- orthorhombic ordered Y2Se1.5S1.5 (Pmc21): HSE06 atomic volume 23.1 Å^3/atom
- rhombohedral SnPbSc2O6 (R3), +1% (0001) biaxial strain: SevenNet-l3i5 (machine-learned potential) atomic volume 13.6 Å^3/atom